With r2SCAN, we obtain for Mn₂Fe₃Si (No. 141) an atomic volume of 12 Å^3/atom.
Calculations on Dy₂O₂IBr (No. 99) with BSE on r2SCAN yield a X-ray linear dichroism (XLD) at the oxygen K edge of 1.41 Mb and a Bethe-Salpeter exciton binding energy E_b of the first O 1s absorption peak of 0.8 eV.